Calculated properties

r2SCAN predicts that PdTl₂F₄ (P4/mmm) has a formation energy of -1.72 eV/atom. PBE predicts that POF3 (P-3m1) has a formation energy of -2.46 eV/atom. PBE gives tetragonal BiOBr (P4/nmm) a formation energy of -1.12 eV/atom. As measured, it has a formation enthalpy of -297 kJ/mol. r2SCAN gives LuB₃O₆ (Ibam) a volume of 9.5 Å³/atom. r2SCAN gives FeMn₃U₂Ge₄ (C2/m) a calculated band gap of 0.00 eV. r2SCAN gives ZrSrBaO₄ (Aem2) a calculated band gap of 3.71 eV. PBE predicts that FeVSb (P3̄m1) has a density of 8.23 g/cm³, an energy above competing phases of 266 meV/atom, a cohesive energy of 4.27 eV/atom and a states at Fermi level of 0.87 per eV per atom. r2SCAN predicts that Cd₄Ir₂Ba₁₃ (Immm) has a formation energy of -0.15 eV/atom.